First-principles data

compound & symmetry & system & method & N(E) within ~0.2 eV of E$_F$ [states/eV per atom] \\
\hline
BaAgAl$_6$ & P4/mmm & in the unit cell of BaAgZn$_6$ & PBEsol+D3 & 0.283 \\